We ran GGA-PBEsol on HfTa [Cmmm] and found that its density of states at the Fermi level is 1.655 states/eV per atom, its mean Fermi velocity is 4.201 10⁵ m/s, its shear modulus (Hill average) is 37.50 GPa, its Young's modulus (Hill average) is 103.9 GPa, its Poisson's ratio (Hill average) is 0.385 and its longitudinal speed of sound in a polycrystal is 3.595 km/s.
We ran r²SCAN on awaruite (Ni₃Fe) and found that its density of states at the Fermi level is 0.625 states/eV per atom, its mean Fermi velocity is 3.882 10⁵ m/s, its spin polarisation near the Fermi level is -58.55 % and its largest spin moment on one atom is 3.186 μB. When it is measured, the ordered moment is 2.97 μB (Cu3Au type (L1_2), for Fe, 298 K, neutron diffraction and magnetization).
We ran r²SCAN on CuZnAlBi2 [Pmmm] and found that its density of states at the Fermi level is 0.414 states/eV per atom.
We ran r²SCAN on GeSe (germanium monoselenide) [P6₃/mmc] and found that its density of states at the Fermi level is 0.123 states/eV per atom.